First-principles data

Ba2BiF2 in I4/mmm was studied in r2SCAN+rVV10, where its calculated bandgap energy equals 0.00 eV.
Within r²SCAN, Bi2Se2S in R-3m is found to have a calculated bandgap energy of 0.82 eV.
delafossite YCuO2 in R-3m was studied in HSE, where its calculated bandgap energy equals 3.92 eV. Experimentally, YCuO2 (phase not stated) has an optical gap of 3.5 eV.
Within HSE06 with spin-orbit coupling, Si2Se3 in P-31m is found to have a calculated bandgap energy of 3.14 eV.
Within r²SCAN, zinc germanium nitride (ZnGeN2) in Pmc21 is found to have a calculated bandgap energy of 1.70 eV. Experimentally, ZnGeN2 (Pna21) has a band gap of 3.2 eV.
TiW7 in P4/mmm was studied in r²SCAN, where its calculated bandgap energy equals 0.00 eV.
Within HSE, GdCr2SbO6 in Pc is found to have a calculated bandgap energy of 3.37 eV.
Hg5S4O14 in P-1 was studied in HSE, where its calculated bandgap energy equals 1.48 eV.